DFT results

Task: estimate the HSE result for interstitial Zn in β-Zn2P2O7 (C2/m) (remark: further charges may be stable).
Answer: E(0/+2) - E_VBM 4.43 eV and E_CBM - E(0/+2) 1.50 eV